DFT results

Ba6Au2Al(100) slab in Fmmm, t_film = 11.4 Å
functional: PBEsol
workfunction: 2.50 eV